Simulation summary

tetragonal TiPd₂Cu (I4/mmm) by DFT (r2SCAN) → states at the Fermi level 0.46 per eV per atom
tetragonal Ti₂Ni₃Zn (P4/mmm) by DFT (r2SCAN) → nearest neighbours (Ti–Ni) 2.53 Å, nearest neighbours (Ni–Zn) 2.54 Å
cubic Rh₂CrAl (Fm3̄m) by DFT (r2SCAN) → mean Bader charge (Rh) -1.43 e, mean Bader charge (Cr) 0.96 e, mean Bader charge (Al) 1.91 e
hexagonal Cs₃Sb₂I₉ (cesium antimony iodide) (P6₃/mmc) by r2SCAN+rVV10 → mean Bader basin volume (Cs) 42.2 Å³, mean Bader basin volume (Sb) 22.8 Å³, mean Bader basin volume (I) 50.4 Å³
Cu2CoSeO6 (P-1) by r2SCAN+U → distance to the next valence band of its spin 0.05 eV
orthorhombic Cs₂Se (cesium selenide) (Fdd2) by r2SCAN+rVV10 → formation energy -1.24 eV per atom
rhombohedral ZrTi₃Te₈ (R3̄m) by hybrid DFT (HSE06) → calculated band gap with spin-orbit coupling 0.00 eV
BaCd2 (Imma) by DFT (r2SCAN) → electrons per atom (filled shells, Ba 5p) 6.0, band centre from the Fermi level (filled shells, Ba 5p) -14.26 eV, electrons per atom (filled shells, Cd 4d) 10, band centre from the Fermi level (filled shells, Cd 4d) -9.03 eV
orthorhombic BaIn₄Ga₂ (Cmmm) by DFT (r2SCAN) → colour CIELAB (L*) 88, colour CIELAB (a*) 0.00, colour CIELAB (b*) 0.00, colour CIELAB (C*) 0.00
hexagonal BaPd₂Si (P6₃/mmc) by DFT (r2SCAN) → nearest neighbours (Pd–Si) 2.54 Å, nearest neighbours (Ba–Pd) 3.33 Å
C11H15CuN3O5 (P-1) by r2SCAN+rVV10 → magnetisation 0.038 T
orthorhombic Ca₃Ni₂Si₂ (Pbcm) by DFT (r2SCAN) → nearest neighbours (Ni–Si) 2.38 Å, nearest neighbours (Ca–Ni) 2.85 Å, nearest neighbours (Ca–Si) 2.87 Å
BaV2(P2O7)2 (P-1) by r2SCAN+U shifted to the HSE06 gap → refractive index at long wavelengths 1.66, electronic permittivity 2.74, refractive index at 589 nm 1.68, birefringence at long wavelengths 0.039, birefringence at 589 nm 0.045, Abbe number 43
triclinic C₁₈H₁₈O₂ (P1̄) by r2SCAN+rVV10 → electrons per atom (filled shells, C 2p) 2.9, band centre from the valence band top (filled shells, C 2p) -4.41 eV, electrons per atom (filled shells, H 1s) 0.7, band centre from the valence band top (filled shells, H 1s) -5.06 eV, electrons per atom (filled shells, O 2p) 4.6, band centre from the valence band top (filled shells, O 2p) -2.93 eV
triclinic Li₂TlMnCl₆ (P1̄) by r2SCAN+U+rVV10 → mean Bader charge (Li) 0.91 e, mean Bader charge (Tl) 0.81 e, mean Bader charge (Mn) 1.61 e, mean Bader charge (Cl) -0.71 e
orthorhombic Na₂W₂O₇ (sodium ditungstate) (Cmc2₁) by DFT (r2SCAN) → calculated least direct gap with spin-orbit coupling 2.82 eV
tetragonal NaAu₂O₄ (I4₁/a) by DFT (r2SCAN) → magnetisation 0.12 T, spin polarisation at Fermi level -100 %
tetragonal Rb₂HfBr₂Cl₄ (I4/mmm) by r2SCAN+rVV10 → hole mass (in the ab plane) 2.5 m_e, hole mass (along c) 0.97 m_e
monoclinic Pd₆Pt₂Bi (C2/m) by DFT (r2SCAN) → reflectance (450 nm) 60 %, reflectance (550 nm) 64 %, reflectance (633 nm) 67 %, reflectance (650 nm) 67 %
orthorhombic Ta₂Nb₃B₆ (Cmmm) by DFT (r2SCAN) → mean Bader basin volume (Ta) 13.1 Å³, mean Bader basin volume (Nb) 12.2 Å³, mean Bader basin volume (B) 9.2 Å³
orthorhombic C₁₂H₁₂CdO₆ (C222₁) by r2SCAN+rVV10 → bulk over shear modulus 3.02, longitudinal sound speed 3.51 km/s, transverse sound speed 1.68 km/s, mean sound speed 1.89 km/s, Debye temperature 266 K, minimum lattice thermal conductivity 0.85 W/(m K)
tetragonal NaInSnS₄ (I4̄) by r2SCAN+rVV10 → calculated band gap 2.58 eV; vs experiment: NaInSnS4 (hexagonal): band gap = 2.4 eV
monoclinic RbTl₂GaF₆ (P2₁/c) by DFT (r2SCAN) → mean Bader basin volume (Rb) 24.8 Å³, mean Bader basin volume (Tl) 30.5 Å³, mean Bader basin volume (Ga) 6.5 Å³, mean Bader basin volume (F) 15.0 Å³
orthorhombic Sm₂Al₃Ge₄ (Cmce) by DFT (r2SCAN) → nearest neighbours (Al–Ge) 2.51 Å, nearest neighbours (Sm–Ge) 3.07 Å